First-principles data

NbCo₅ in P4/mmm, No. 123, (113) surface / r2SCAN meta-GGA / vacuum work function: 4.90 eV
RhPt2 in Immm, (110) surface / r²SCAN+rVV10 / vacuum work function: 5.56 eV
NbW₂B in Cmcm, No. 63, (061) surface / r2SCAN meta-GGA / vacuum work function: 4.98 eV
Ti₂Al₅Ge in Cmmm, No. 65, (001) surface / r2SCAN meta-GGA / vacuum work function: 4.10 eV
Fe₃AlSi₂ in P4/mmm, No. 123, (110) surface, without spin polarization / r2SCAN meta-GGA / vacuum work function: 4.84 eV
Cu₃Ti₄Te₈ in P3̄m1, No. 164, (0001) surface / r2SCAN meta-GGA / vacuum work function: 4.22 eV
LiNi₅Sn₃ in Cmcm, No. 63, (110) surface, without spin polarization / r2SCAN meta-GGA / vacuum work function: 3.40 eV
Fe₆Ga in R3̄m, No. 166, (112̄0) surface / r2SCAN meta-GGA / vacuum work function: 4.73 eV
NiPbBi₂ in Pnma, No. 62, (101) surface, without spin polarization / r2SCAN meta-GGA / vacuum work function: 3.79 eV
Zr6Pd16Zn7 in Fm-3m, (100) surface / r2SCAN meta-GGA / vacuum work function: 4.08 eV
YTh3C4 in R-3m, (01-18) surface / r2SCAN meta-GGA / vacuum work function: 3.17 eV
Mo₃Te₃I in R3̄, No. 148, (101̄1) surface / r2SCAN meta-GGA / vacuum work function: 4.91 eV
BaRhPdInSn in P4/nmm, No. 129, (201) surface / r2SCAN meta-GGA / vacuum work function: 3.24 eV
Ba₃Mg₄Si₄ in Immm, No. 71, (121) surface / r2SCAN meta-GGA / vacuum work function: 3.20 eV
NiCuZn2 in Fm-3m, (111) surface, no spin / r2SCAN meta-GGA / vacuum work function: 4.48 eV
NiPt₆Al₂ in Fmmm, No. 69, (010) surface / r2SCAN meta-GGA / vacuum work function: 5.32 eV
NbWC2 in P63/mmc, (10-10) surface / r2SCAN meta-GGA / vacuum work function: 4.14 eV
WIr in P4/mmm, No. 123, (102) surface / r2SCAN meta-GGA / vacuum work function: 4.62 eV
Pd₅Au₄Sn in Cmmm, No. 65, (010) surface / r2SCAN meta-GGA / vacuum work function: 5.25 eV
ScPt₅Ge in P4/mmm, No. 123, (001) surface / r2SCAN meta-GGA / vacuum work function: 4.84 eV
LaPd₅Hg₂ in I4/mmm, No. 139, (001) surface / r2SCAN meta-GGA / vacuum work function: 4.54 eV
Mg₂Ni₃Cu in R3̄m, No. 166, (112̄3) surface, without spin polarization / r2SCAN meta-GGA / vacuum work function: 4.15 eV
Pt₂Zn in Pmma, No. 51, (201) surface / DFT (PBEsol) / vacuum work function: 5.18 eV
Zr₃Sb in Cmcm, No. 63, (010) surface / r2SCAN meta-GGA / vacuum work function: 3.24 eV